α-Al₂O₃, substitutional Si on the Al site paired with substitutional Mg on the Al site, charge -1, spin 1/2, about C1 symmetry, nucleus: Al with 6 O at 1.83 to 2.01 Å, 3.37 Å from the atom with the most spin | HSE (remark: this charge is never the stable one; the isotropic part lacks core polarization) | a_iso(²⁷Al): 20.8 MHz | axial part b of the aluminum-27 hyperfine interaction (A∥ = A_iso + 2b): 1.19 MHz
wurtzite AlN (space group P63mc), Si on Al's site next to a vacancy of Al, charge -1, spin 1/2, about C1 symmetry, nucleus: Al with 4 N at 1.87 to 1.90 Å, 1.87 Å from the atom with the most spin, the higher in isotropic coupling's size of 2 such | DD-PBE0 on HSE06 geometries (remark: the isotropic part lacks core polarization) | a_iso(²⁷Al): -29.0 MHz | axial part b of the aluminum-27 hyperfine interaction (A∥ = A_iso + 2b): 1.06 MHz